First-principles data

Formula & Space group & Case & Functional & Remark & Result \\
\hline
Nb2Ru3Al & P4/mmm & (101) surface, 11.7 Å film & PBEsol & - & WF 3.72 eV \\
(010) Cu1 In3 surface & P2$_{1}$/m & 11.8 Å thick film & PBEsol & - & electronic density of states near the Fermi level (within about 0.2 eV) 0.433 states/eV per atom \\
uranyl fluoride & - & sheet & HSE06 & - & conduction band minimum below the vacuum level 5.35 eV \\
Al1 Mg1 Ni1 Ru1 & F$\bar{4}$3m & - & SevenNet-l3i5 (machine-learned potential) & without LO-TO splitting & maximum zone-center phonon frequency (no LO-TO splitting) 299 cm-1 \\
(101) As3 Ca4 La2 O2 surface & I4/mmm & 8.9 Å thick film & PBEsol & - & WF 2.19 eV \\
Al3 As2 P1 & Pm & carbon incorporated on the phosphorus sublattice (site 1 of 2), site fraction 1/8 & r2SCAN & - & lattice parameter a 6.827 Å; cell parameter along the b axis 3.930 Å; c 9.651 Å; average nearest-neighbor distance at the 4-coordinate dopant site 2.008 Å; volume change per atom -2.214 % \\
NiSeO3 & Pnma & (100) surface, 11.7 Å film & HSE06 & not the ground state & conduction band minimum below the vacuum level 4.25 eV \\
C3 Ge1 Si3 Sn1 & P3m1 & phosphorus incorporated on the silicon sublattice (site 2 of 6), 5.56% P-doped & GFN1-xTB (tight binding) & - & electronic density of states near the Fermi level (within about 0.4 eV) 0.121 states/eV per atom \\